ordered InGa0.5Al0.5O3 [R3], neutral O-site vacancy (V_O) (next to 1 Al and 1 Ga), supercell size: 40 atoms, reference: pure elements / LDA (remark: doubtful: it includes the strain energy of another functional's geometry) / formation energy: 5.28 eV